Simulation summary

one Al atom on free-standing monolayer h-BN with a four-atom hole (one N and its three neighbours) whose 6 rim atoms each carry one H, where it lands
functional: r²SCAN+rVV10
r_min(Al–H): 2.68 angstrom